CS2 in Pbcn
functional: HSE06+D3
remark: doubtful
conduction-band effective mass: 1.52 mₑ

ordered Sn₀.₅Si₂.₅N₄ in No. 216
functional: GLLB-SC
conduction-band effective mass: 0.50 mₑ

calcium hydride fluoride in No. 59
functional: vdW-DF-C09
conduction-band effective mass: 0.71 mₑ

Sr2SnS3 in C2/c
functional: r2SCAN
remark: doubtful
conduction-band effective mass: 0.40 mₑ

Mg₂SiS₄ in No. 164
functional: r²SCAN+D3(BJ)
conduction-band effective mass: 0.34 mₑ

silica in No. 182, -1.6% uniaxial strain along [0001]
functional: HSE06
conduction-band effective mass: 0.58 mₑ
observed: SiO2 (amorphous): electron mass 0.5 m_e (film, tunnelling effective mass, thermally grown thin oxide, Fowler-Nordheim tunnelling)

HfSi₃O₈ in No. 12
functional: PBEsol
conduction-band effective mass: 0.86 mₑ

C₃₄H₄₄ in No. 2, at 0.5 GPa
functional: HISS
remark: doubtful
conduction-band effective mass: 3.69 mₑ